{"formula": "HfNO2Y", "sg": "#160", "xc": "r²SCAN+rVV10", "crystal density [g/cc]": 7.55, "energy relative to competing phases [meV atom⁻¹]": 27, "cohesive energy [eV/atom]": 7.51}
{"formula": "Ga3NbO14Ra3Si2", "sg": "#1", "xc": "DFT (r2SCAN)", "crystal density [g/cc]": 6.12, "energy relative to competing phases [meV atom⁻¹]": 37, "cohesive energy [eV/atom]": 5.77}
{"formula": "iron germanium telluride", "sg": "#194", "xc": "r²SCAN+rVV10", "crystal density [g/cc]": 7.05, "energy relative to competing phases [meV atom⁻¹]": 18, "cohesive energy [eV/atom]": 4.05, "total density of states (TDOS) at EF [per eV per atom]": 0.38, "expt.": "density 7.3 g/cm³ (hexagonal, calculated from X-ray cell)"}
{"formula": "F2H2Rb2Sr", "sg": "#139", "xc": "r²SCAN+rVV10", "crystal density [g/cc]": 3.08, "energy relative to competing phases [meV atom⁻¹]": 58, "cohesive energy [eV/atom]": 3.37}
{"formula": "Ca2N2Y", "sg": "#164", "xc": "DFT (r2SCAN)", "crystal density [g/cc]": 3.28, "energy relative to competing phases [meV atom⁻¹]": 12, "cohesive energy [eV/atom]": 4.88, "total density of states (TDOS) at EF [per eV per atom]": 0.15}
{"formula": "CsCuS3Zr", "sg": "#63", "xc": "DFT (r2SCAN)", "crystal density [g/cc]": 4.40, "energy relative to competing phases [meV atom⁻¹]": -99, "cohesive energy [eV/atom]": 4.69}
{"formula": "Ac3Ir", "sg": "P-6m2", "xc": "DFT (r2SCAN)", "crystal density [g/cc]": 9.34, "cohesive energy [eV/atom]": 4.73}
{"formula": "CaLaO(BO3)", "sg": "P-6m2", "xc": "DFT (r2SCAN)", "crystal density [g/cc]": 4.13, "cohesive energy [eV/atom]": 6.49}
{"formula": "Li7Lu3Ir2", "sg": "P4/mmm", "xc": "DFT (r2SCAN)", "crystal density [g/cc]": 6.33, "cohesive energy [eV/atom]": 3.53, "total density of states (TDOS) at EF [per eV per atom]": 0.498}
{"formula": "AlCl4I", "sg": "#15", "xc": "rev-vdW-DF2", "crystal density [g/cc]": 2.98}
{"formula": "Ho2InTc", "sg": "#225", "xc": "DFT (r2SCAN)", "crystal density [g/cc]": 10.00, "energy relative to competing phases [meV atom⁻¹]": 178, "total density of states (TDOS) at EF [per eV per atom]": 0.45}
{"formula": "ZnAuPS4", "sg": "I-4", "xc": "DFT (r2SCAN)", "crystal density [g/cc]": 4.61, "energy relative to competing phases [meV atom⁻¹]": 64, "cohesive energy [eV/atom]": 3.24}
{"formula": "F5Hg2OTa", "sg": "#38", "xc": "r²SCAN+D4", "crystal density [g/cc]": 6.89, "energy relative to competing phases [meV atom⁻¹]": 10}
{"formula": "Cs3S3Si", "sg": "#12", "xc": "r²SCAN+rVV10", "crystal density [g/cc]": 3.68, "energy relative to competing phases [meV atom⁻¹]": -5, "cohesive energy [eV/atom]": 3.71}
{"formula": "B2 BeRh", "xc": "DFT-PBE", "crystal density [g/cc]": 8.65, "energy relative to competing phases [meV atom⁻¹]": -220, "cohesive energy [eV/atom]": 5.33, "total density of states (TDOS) at EF [per eV per atom]": 0.70, "expt.": "density 9.036 g/cm³ (X-ray density)"}
{"formula": "yttrium hydride oxide", "sg": "#215", "xc": "DFT (r2SCAN)", "crystal density [g/cc]": 4.54, "energy relative to competing phases [meV atom⁻¹]": 44, "cohesive energy [eV/atom]": 5.56}